DFT results

Q: What does DFT-r2SCAN give for ordered Ba₀.₂₅Ca₀.₇₅RuO₃ (Pm) (remark: doubtful: it includes the strain energy of another functional's geometry)?
A: The enthalpy of mixing ΔH_mix from the Pnma end members CaRuO₃ and BaRuO₃ is -12.65 meV per atom.